Simulation summary

* MnCuSn (I4mm), at a pressure of 8 GPa: r²SCAN net magnetization 1.23 μ_B/atom
* Pt2NiAgCo8 (P2/m), uniaxial strain ∥ [010]: +2%: BEEF-vdW net magnetization 1.25 μ_B/atom
* Cs2RbFeF6 (I4/m), magnetic moments reversed on every other (110) plane: r²SCAN net magnetization 0.00 μ_B/atom
* Fe3Si2 (R-3m), -2.25% biaxial strain in (0001), no Poisson relaxation: OFR2 net magnetization 0.96 μ_B/atom
* Hf2CrMoN2 (Amm2): GGA-PBEsol (remark: doubtful) net magnetization 0.14 μ_B/atom
* ReF6 (R-3), in the unit cell of MnF6: rVV10 net magnetization 0.14 μ_B/atom
* Mn2Pd3Ag4Au2 (C2/m), spins alternating (001) planes: HSE net magnetization 0.00 μ_B/atom
* MnRhBi3 (Cmmm): optB86b-vdW net magnetization 0.81 μ_B/atom